Calculations on double perovskite Sr₂ScTaO₆ in No. 14 with HSE06 (on a learned potential's structures, which DFT didn't relax again where its forces were small, with any size correction from that potential's own relaxations, and in HSE06's lattice) yield a migration barrier for interstitial Cu along the easiest path, by HSE06 of 0.915 eV. Calculations on the molybdenum chromium carbide MoCrC in No. 14 with DFT (PBEsol) yield an energy of formation of -0.1 eV per atom. Calculations on Hf₄PdCu intermetallic in No. 65 with DFT (r2SCAN) yield a bulk modulus of 135 GPa. Calculations on Na₆ScTa₃Si₆O₂₄ in No. 1 with r2SCAN+rVV10 yield a density of 4.18 g/cm³, an energy above competing phases of 38 meV/atom and a cohesive energy of 6.28 eV/atom. With DFT (r2SCAN), we obtain for Ba₂DyCu₂CoO₇ in No. 46 a shear modulus of 53 GPa and a Young's modulus of 136 GPa. Calculations on the zirconium tin nitride Zr₂SnN in No. 194 with DFT (r2SCAN) yield a net moment of 0.0 μB per atom. Calculations on the (111) surface of YRh3C in Pm-3m with DFT (r2SCAN) yield an adsorption energy of whole H2 in r2SCAN of -0.15 eV. With a search for hops corrected in HSE06 (with a learned potential, which alone relaxed some or all structures), we obtain for LiNbO3-type magnesium titanate a migration barrier for interstitial H in all three directions, by HSE06 of 0.678 eV. With DFT (r2SCAN), we obtain for LuIr7 in Fm-3m an energy of formation of -0.3 eV per atom. With r2SCAN+rVV10, we obtain for SrAu₂In₂ intermetallic in No. 62 an energy of formation of -0.6 eV per atom. Calculations on the barium silver oxide Ba₂AgO₃ in No. 63 with hybrid DFT (HSE06) yield a theoretical least direct gap of 2.15 eV. Calculations on Sr₂Cu₅Al₅ intermetallic in No. 38 with r2SCAN, from the Fermi surface yield a mean plasma frequency of 3.28 eV. With DFT (r2SCAN), we obtain for the scandium zirconium nitride Sc₆Zr₂N in No. 164 a density of 3.97 g/cm³, an energy above competing phases of 88 meV/atom, a cohesive energy of 4.89 eV/atom and a states at Fermi level of 0.80 per eV per atom. With DFT (r2SCAN), we obtain for Ca₂AgSn₂ intermetallic in No. 12 a shear modulus of 30 GPa and a Young's modulus of 74 GPa. With DFT (r2SCAN), we obtain for Li₄Co₃Ti₃Nb₂O₁₆ in No. 8 a shear modulus of 62 GPa and a Young's modulus of 160 GPa. With DFT (r2SCAN), we obtain for the barium indium oxide BaIn₂O₄ in No. 182 an energy of formation of -1.9 eV per atom.